Calculated properties

crystal	space group	theory	lowest q = 0 optical phonon frequency ν$_{opt}$ (minus sign if imaginary) [cm-1]
HgBe3Te4	Amm2	PBEsol	27.02